PBEsol predicts that trigonal InZr2S3 (space group P-3m1) has a N(E) within ~0.2 eV of EF of 0.479 states/eV per atom.
PBE gives MgEu (space group Pm-3m) (-3% uniaxial strain along [001], other dimensions held) a calculated bandgap energy of 0.00 eV.